r²SCAN run on LaSeO3Cl [P21/m, No. 11] finished: formation energy = -2.2 eV per atom
GGA-PBEsol run on InAl2PN2 [P3m1] finished: theoretical band gap = 0.0 eV
r²SCAN run on RbMgTlF4 (rubidium magnesium thallium fluoride) [I4mm, No. 107], -2.4% isotropic strain within the (001) plane finished: volume = 16 Å³ per atom
SG4 run on NiGe2 [Pnnm], on the lattice of PtGe2 finished: density of states within about 0.2 eV of the Fermi level = 0.482 states/eV per atom
PET-MAD-S 1.6 (machine-learned potential) run on In2Ga3As3Bi2 [R3m, No. 160] finished: lowest optical phonon at the zone centre (negative if imaginary) = 27.12 cm⁻¹
LDA run on chromium diboride [P63/mmc, No. 194] finished: density of states within about 0.4 eV of the Fermi level = 0.392 states/eV per atom
MS0 run on ordered RhCd0.5Zn1.5 [Cmmm, No. 65] finished: density of states within about 0.2 eV of the Fermi level = 0.326 states/eV per atom
SevenNet-l3i5 (machine-learned potential) run on Ba3Hf2PbO9 (barium hafnium lead oxide) [P-3m1, No. 164] finished: elastic constant C44 = 82.48 GPa, Poisson's ratio (Hill average) = 0.259, longitudinal speed of sound in a polycrystal = 5.552 km/s, transverse speed of sound in a polycrystal = 3.167 km/s, elastic Debye temperature = 422.1 K